Crystal; Space group; System; Method; Remark; Result
Ti2Cr2C3N; #166; -; r²SCAN-L; -; density of states within about 0.2 eV of the Fermi level 0.487 states/eV per atom
rubidium superoxide (RbO2); -; (100)-cut slab, ~10 Å thick, outermost Rb replaced by K; r2SCAN; -; density of states within about 0.2 eV of the Fermi level 2.022 states/eV per atom
Ti3Nb2Ru5; P4/mmm; (110) surface, 4.3 Å film; PBEsol; doubtful; density of states within about 0.2 eV of the Fermi level 0.679 states/eV per atom
GaAlAs2; #44; -; r²SCAN+D3(BJ); -; density of states within about 0.2 eV of the Fermi level 0.334 states/eV per atom
BaMgCu; P4/nmm; -; PBEsol; -; density of states within about 0.2 eV of the Fermi level 0.750 states/eV per atom
TaPt5; #12; -; HSE06; -; density of states within about 0.2 eV of the Fermi level 0.436 states/eV per atom
Fe8Ir; #139; -; vdW-DF-C09; -; "density of states within about 0.2 eV of the Fermi level 0.853 states/eV per atom; spin polarisation near the Fermi level 26.10 %; largest spin moment on one atom 2.479 μB"
Mg4Rh5Ge; #123; (110) slab, d_slab = 4.3 Å; r2SCAN; -; density of states within about 0.2 eV of the Fermi level 1.189 states/eV per atom
MnPdTe4; #12; (010) slab, d_slab = 8.0 Å; r2SCAN; -; "density of states within about 0.2 eV of the Fermi level 0.461 states/eV per atom; spin polarisation near the Fermi level -0.14 %; largest spin moment on one atom 4.356 μB"
ScTiN; #62; (010) slab, d_slab = 9.4 Å; PBEsol; -; density of states within about 0.2 eV of the Fermi level 0.859 states/eV per atom
Ti2GaC; #160; (11-20) slab, d_slab = 6.1 Å; r2SCAN; -; density of states within about 0.2 eV of the Fermi level 0.821 states/eV per atom
Pt3Sb2; #72; (010) slab, d_slab = 11.0 Å; r²SCAN+D3(BJ); -; density of states within about 0.2 eV of the Fermi level 0.421 states/eV per atom